* ScAl3N4 (Cm): GGA-PBEsol (remark: doubtful: the cell and its end members may not have kept one structure) AlN–ScN mixing energy (P63mc endmembers as reference) 118.7 meV atom⁻¹
* Sc3AlN4 (Imm2, No. 44): PET-OMAD-S (machine-learned potential) (remark: doubtful: the cell and its end members may not have kept one structure) AlN–ScN mixing energy (P63mc endmembers as reference) 95.97 meV atom⁻¹